First-principles data

Task: estimate the rev-vdW-DF2 result for the band of the bend of OH bonded to Ta (mixed with the Ta-O stretch of OH bonded to Ta; the 3rd highest in wavenumber of 3 such; one mode per cell) on amorphous Ta2O5 with 4.7 OH per nm² (1.3 nm² cell) (remark: such values missed their lab check in r2SCAN+rVV10; one small patch, and a learned potential made the glass; less sure, as it couples to atoms that were held).
Answer: ν̃_harm 511 1/cm